Ba2Ni3Fe8Sb2O22 (C2/m, monoclinic) by r2SCAN+U shifted to the HSE06 gap → refractive index (589 nm, nearly ⊥ ab plane) 2.24, b-axis refractive index at 589 nm 2.28, n (λ = 589 nm, E at 3° to a) 2.31